DFT results

Within r2SCAN, PbC<sub>12</sub>N<sub>4</sub>H<sub>10</sub>Br<sub>2</sub> [P-1] is found to have a r2SCAN gap without SOC of 1.77 eV.
Within r2SCAN, Mg2RuH6 [Fm-3m] is found to have a r2SCAN gap without SOC of 3.51 eV.